First-principles data

Q: What does r2SCAN+rVV10 give for the reaction H2Se(g) → SeH* + H* (dissociative adsorption; SeH goes to the In atom and H to the P atom) at the two atoms of one dimer (bare In and bare P) on adsorbate-free InP(001)-2×4 with mixed dimers (calculated in a cell of 2.77 square nanometers)?
A: The d(Se–In) of the new bond in the product is 2.56 angstrom and the d(H–P) of the new bond in the product is 1.42 angstrom.

Q: What does optB88-vdW//rev-vdW-DF2 give for the reaction Ir(CH2CHCHCH2)(Cp)* → Ir(CH2CHCHCH)(Cp)* + H* on Ir(100) (remark: this method puts whole depositions too far uphill)?
A: The surface reaction energy ΔE, each adsorbate in its own cell is -3.71 eV.

Task: estimate the r2SCAN+rVV10 result for the reaction Zr* + F* + SiH4(g) → ZrH* + SiH3F(g) at the added Zr atom (originally bonded to 6 F) on β-ZrF4(100) with one additional formula unit of ZrF4 (simulation cell with a 1.54 nm² cross-section parallel to the surface) (remark: not checked against measurements).
Answer: ligand-uptake reaction energy 1.15 eV

Q: What does rev-vdW-DF2 give for the band of the Si-O stretch of OH bonded to Si (mixed with the bend of OH bonded to Si; the higher in wavenumber of 2 such; one mode per cell) at the reacting site before the step O-H* + O-Ru(C5H5)* → (O)2Ru* + CpH (earlier: RuCp2 binds at O-H and loses Cp as CpH) on a-SiO2 surface at a coverage of 4.1 OH/nm² (cell covering 1.5 square nanometres) (remark: such values missed their lab check in r2SCAN+rVV10; one small patch, and a learned potential made the glass)?
A: The harmonic frequency ω is 1039 1/cm.

Task: estimate the HSE06 result for Zn on Ti's site in anatase TiO2 in I41/amd (charge -1, spin 1/2, about C2v symmetry) (remark: this charge is never the stable one).
Answer: net spin magnetization summed over all O sites 1.05 electrons, net spin magnetization summed over all Ti sites -0.06 electrons and net spin magnetization summed over all Zn sites 0.00 electrons

Q: What does r2SCAN+rVV10//rev-vdW-DF2 give for the reaction Ru(cyclo[C(CH2CH2)CHCHCHCH])(EtCp)* → Ru(EtCp)* + cyclo[C(CH2CH2)CHCHCHCH]* on Al/Ru-terminated RuAl(110) (remark: the same calculation in rev-vdW-DF2 missed its lab check; an adsorbate's ring lies on the surface, and has nearly left its metal; the slab's lower magnetic state isn't used)?
A: The forward barrier E_a,fwd, referenced to the adsorbed reactant is 0.68 eV.

Task: estimate the ωB97M-V/C-PCM//B3LYP-D4 result for water-induced Ge–N bond breaking at an oxidized germanium nitride surface under aqueous conditions (cluster model: GeF3-NHGe(OH)3) (3 additional explicit water molecules, pure water, associative pathway, not the lowest one found) (remark: this method missed its lab check; rough, as a constrained structure stands in for a saddle).
Answer: Δ‡G at 25 °C (greatest increase from the reactants or any preceding local minimum) 35.3 kJ mol⁻¹

Q: What does HISS give for V_OH defect (one H inside an O vacancy) in a-Ga-Sn-Zn-O with Ga:Sn:Zn = 1:2:4 (averaged over sites) (remark: a learned potential made the glass; not checked against measurements)?
A: The lowest single-hop barrier from metal-bound H to hydroxyl, charge state +1 is 1.60 eV and the lowest single-jump barrier, M–H → M′–H, charge +1 is 1.64 eV.